DFT results

SrInGaH2 in P3m1
functional: DFT (r2SCAN)
rigidity modulus: 36 GPa
Young's modulus E: 85 GPa

Sr2LaTaO6 in P21/c
functional: DFT (r2SCAN)
rigidity modulus: 59 GPa
Young's modulus E: 155 GPa

tungsten monocarbide in R-3m
functional: DFT (r2SCAN)
rigidity modulus: 284.3 GPa
Young's modulus E: 691 GPa
expt.: WC (P-6m2): shear modulus 270 GPa (298 K), Young's modulus 720 GPa (298 K)

GdBiSc2O6 in P21/m
functional: DFT (r2SCAN)
rigidity modulus: 82 GPa
Young's modulus E: 212 GPa

cristobalite-type boron arsenate
functional: DFT (r2SCAN)
rigidity modulus: 47 GPa
Young's modulus E: 111 GPa

EuYAl2O6 in Pmc21
functional: DFT (r2SCAN)
rigidity modulus: 125 GPa
Young's modulus E: 311 GPa

SrNi5As3 in Cmcm
functional: DFT (PBE)
rigidity modulus: 49 GPa
Young's modulus E: 129 GPa

Sm2NbN3 in P-3m1
functional: DFT (PBE)
rigidity modulus: 121 GPa
Young's modulus E: 300 GPa

HfRh in Pm-3m
functional: DFT (PBE)
rigidity modulus: 24 GPa
Young's modulus E: 70 GPa

ScCu4In in F-43m
functional: DFT (r2SCAN)
rigidity modulus: 68 GPa
Young's modulus E: 173 GPa

NaNiAlO4 in P2/m
functional: r2SCAN+rVV10
rigidity modulus: 55 GPa
Young's modulus E: 139 GPa

RbNa3Pt2C4 in Pm
functional: r2SCAN+rVV10
rigidity modulus: 22 GPa
Young's modulus E: 57 GPa

Nb4MoC5 in I4/m
functional: DFT (PBE)
rigidity modulus: 194 GPa
Young's modulus E: 481 GPa

TiSiAs in I4/mmm
functional: DFT (r2SCAN)
rigidity modulus: 98 GPa
Young's modulus E: 236 GPa

diamond cubic elemental silicon
functional: DFT (r2SCAN)
rigidity modulus: 68.5 GPa
Young's modulus E: 166 GPa
expt.: shear modulus 66.2 GPa, Young's modulus 162 GPa

TlPbF3 in Pnma
functional: r2SCAN+rVV10
rigidity modulus: 11 GPa
Young's modulus E: 29 GPa

Ag2AuIn4Pb2 in I4/mmm
functional: DFT (r2SCAN)
rigidity modulus: 12.1 GPa
Young's modulus E: 33.8 GPa

CuMg(CO3)2 in P-1
functional: DFT (r2SCAN)
rigidity modulus: 59 GPa
Young's modulus E: 150 GPa

TlAgHgO2 in C2/c, no spin
functional: r2SCAN+rVV10
rigidity modulus: 12 GPa
Young's modulus E: 32 GPa

La2AsTe in P63/mmc
functional: DFT (r2SCAN)
rigidity modulus: 34 GPa
Young's modulus E: 87 GPa

BaPb6Ti7O21 in P4mm
functional: r2SCAN+rVV10
rigidity modulus: 58 GPa
Young's modulus E: 146 GPa

NaTlS in R-3m
functional: r2SCAN+rVV10
rigidity modulus: 12 GPa
Young's modulus E: 31 GPa

BaZn4SiAs2 in P4/mmm
functional: DFT (r2SCAN)
rigidity modulus: 28 GPa
Young's modulus E: 73 GPa

BaIn2Te4 in I422
functional: DFT (r2SCAN)
rigidity modulus: 14 GPa
Young's modulus E: 34 GPa

Rb2AgNbS4 in Fddd
functional: DFT (r2SCAN)
rigidity modulus: 9 GPa
Young's modulus E: 23 GPa

LaCoRuSi2 in I-4m2
functional: DFT (r2SCAN)
rigidity modulus: 83 GPa
Young's modulus E: 204 GPa

D022 TaAl3 in I4/mmm
functional: DFT (PBE)
rigidity modulus: 103 GPa
Young's modulus E: 245 GPa

HfRuPt2 in P4/mmm
functional: DFT (r2SCAN)
rigidity modulus: 142 GPa
Young's modulus E: 360 GPa

Mg3CuAu2In3 in P-62m
functional: DFT (r2SCAN)
rigidity modulus: 32 GPa
Young's modulus E: 83 GPa

HfCu2Si2 in I4/mmm
functional: DFT (r2SCAN)
rigidity modulus: 71.2 GPa
Young's modulus E: 186 GPa

K2TaO3(OH) in Cm
functional: DFT (r2SCAN)
rigidity modulus: 41 GPa
Young's modulus E: 102 GPa

LaNi2Ge in P63/mmc
functional: DFT (r2SCAN)
rigidity modulus: 34 GPa
Young's modulus E: 91 GPa